Formula	Space group	Case	Theory	Remark	VBM depth below vacuum [eV]
Ga2SeS	R3m	sheet, 1 layer	HSE06@PBE	doubtful	6.39